r²SCAN on r²SCAN+rVV10 geometries run on TiSi2O6 in non-crystalline form, one N2 molecule, most favorable site in one cell, center to nearest glass atom 3.07 Å before insertion, shortest contact after insertion 2.94 Å for N–O (remark: not checked against measurements; a learned potential made the glass) finished: solution energy (from the free gas, negative if bound) = -0.08 eV
HISS run on rutile GeO2, Ge monovacancy (V_Ge), M_tot = 2 μ_B at q = 0, M_tot = 1 μ_B at q = -1 (remark: the same atoms are lower as another defect; such values missed their lab check) finished: vertical emission energy if radiative (electron capture at charge 0) = 1.12 eV, vertical photoionization energy (electron release from charge -1) = 4.09 eV, vertical emission energy if radiative (hole capture at charge -1) = 0.95 eV, vertical photoionization energy (hole release from charge 0) = 3.92 eV
harmonic transition-state theory on r²SCAN+rVV10//rev-vdW-DF2 run on conversion of adsorbed CH3CH2I to adsorbed C2H5 plus adsorbed iodine on Ru(0001) covered beforehand by 1.3 COD per nm², 1.59 nm² cell, cod: 1,5-cyclooctadiene (remark: the same calculation in rev-vdW-DF2 missed its lab check on clean surfaces' barriers; any barrier to entering the layer is left out; further bonds break past the saddle) finished: log10 of the reaction probability per collision from the gas (300 °C, if the layer doesn't block it) = 0.0
RPBE-D3//r²SCAN+rVV10 run on adsorption of NH2 on GaAs(100)-(2×2) with As–As dimers, each bonded to one H, coverage 0.78 per nm², reacted: NH3 (with H from the surface, unbound) (remark: not checked against measurements; other products may be lower) finished: reactive adsorption energy from the gas (negative if exothermic) = -2.08 eV
ωB97X-D3(BJ) run on transition state for the gas-phase ligand-exchange reaction NbI5 + BCl3 → NbClI4 + BCl2I, step 1 of 2 along the singlet reaction coordinate finished: Nb-I distance (bond that the reaction breaks) = 2.76 Å, Nb-I Mayer bond order (bond that the reaction breaks) = 0.95, B-Cl distance (bond that the reaction breaks) = 1.83 Å, B-Cl Mayer bond order (bond that the reaction breaks) = 0.99, Nb-Cl distance (bond that the reaction forms) = 2.79 Å, Nb-Cl Mayer bond order (bond that the reaction forms) = 0.40
optB88-vdW//rev-vdW-DF2 run on reaction Ir(EtCp)(CO)2* → Ir(EtCp)(CO)* + CO* on Ir(111) (remark: the same calculation in rev-vdW-DF2 missed its lab check; an adsorbate's ring lies on the surface, and has nearly left its metal) finished: activation barrier from the adsorbed reactant = 0.15 eV
optB86b-vdW on r²SCAN geometries run on molybdenum silicide Mo3Si [Pm-3n, No. 223], vacancy-assisted Nb migration, substitutional on the Mo site, paired with V_Mo (remark: not checked against measurements) finished: solute-vacancy binding energy (positive if they attract) = 0.10 eV
DFT-r2SCAN run on Ni substituting for W at the tetragonal WSi2(110)/Ti-terminated TiN(111) coincidence interface, area per solute 0.71 nm², supercell with 4:9 surface cells, rotation angle 0.2°, in-plane strains in TiN of 1.2% and 0.4% (remark: this method missed its lab check; an idealized interface, with no sites tried inside the TiN; the conductor would break within itself first) finished: Rice-Wang change in the work of separation per solute atom (negative if embrittling) (solute on the WSi2 fracture surface) = -0.66 eV, change in the work of separation per area (solute on the WSi2 fracture surface) = -0.15 J/m²
HSE06 at r²SCAN's lattice run on α-Al2O3 [R-3c], N on O's site next to Zr on Al's site, charge -1, C1 symmetry finished: mean distance from N to 2 Al neighbours (for the defect's N) = 1.834 Å
DFT-r2SCAN run on amorphous Ga-Zn oxide (Ga:Zn = 1:5), 14 non-hydroxyl O atoms (those within 4 Å of the defect) at an O vacancy holding two H (charge +2; as one H on metal and a hydroxyl; the missing O was bonded to 4 Zn; nearest metals Zn at 1.9 Å, Zn at 1.9 Å, Zn at 2.3 Å, Zn at 2.9 Å and Zn at 3.1 Å) (remark: not checked against measurements; a learned potential made the glass; without the cell's charged background, about 0.2 eV higher per unit of positive charge) finished: mean initial-state O 1s binding-energy shift (relative to the same atoms without the defect) = 0.17 eV
DFT-r2SCAN run on monoclinic Ga2O3, Si–In defect pair (Si_Ga–In_Ga), charge +1, on the Ga site with 6 O at 1.94 to 2.07 Å and the Ga site with 4 O at 1.84 to 1.87 Å, atom: In with 6 O at 2.08 to 2.19 Å, part of the defect finished: Bader charge of In (ground state) = 1.98 e
DFT-PBEsol run on a single Hf adatom at an A step (with a square microfacet) of Pt(111) (remark: the same calculation in r2SCAN+rVV10 missed its lab check on metal adatoms; the adatom is metastable, as it's lower once it enters or rearranges the surface) finished: adsorption energy at the step's foot, from the free atom (negative if bound) = -10.129 eV
PBEsol on r²SCAN+rVV10 geometries run on antipolar o-Hf0.5Zr0.5O2 (100) film (Pbca, freestanding, 6 cation layers thick), planes indexed in a 10.0 × 5.2 × 5.1 Å lattice, alternating hafnium and zirconium planes, 2 Cl replacing oxygen at each of 1 site(s) per 27 Å² per face (remark: not checked against measurements; the bare film is only metastable) finished: energy change from the bare film (per O replaced by 2 Cl, taking up HCl and giving off H2O, negative if favorable) = -1.391 eV
optB88-vdW//rev-vdW-DF2 run on chd* → cyclo[CH2CHCHCHCHCH]* + H* over molybdenum (110) precovered with 10.7 oxygen atoms per nm², 1.12 nm² cell, chd: 1,3-cyclohexadiene (remark: the same calculation in rev-vdW-DF2 missed its lab check on clean surfaces' barriers; the layer has a lower arrangement that the search missed; the layer rearranges into a higher form than its reference, and a lower one may exist) finished: energy of the transition state less that on the clean surface, both relative to the gas = 0.62 eV
B3LYP-D4/C-PCM with 12 explicit outer waters run on monocation [VO(C2H4NO2)(H2O)3]⁺ in water solution, octahedral, doublet, ligand bound by 1 amine N and 1 carboxyl O; ligand, in any protonation state: glycinate finished: mean bond length from V to the ligand's carboxyl O = 1.965 Å, mean bond length from V to the ligand's amine N = 2.119 Å, mean bond length from V to oxo = 1.595 Å, mean bond length from V to water = 2.144 Å, number of hydrogen bonds donated to the outer waters = 7, number of hydrogen bonds accepted from the outer waters = 4
r²SCAN-D4//ωB97X-D3(BJ) run on gas-phase dissociative ionization e⁻ + MgCp(SiH3) → MgCp + SiH3⁺ + 2 e⁻ (remark: not checked against measurements) finished: thermochemical threshold energy at 0 K = 10.77 eV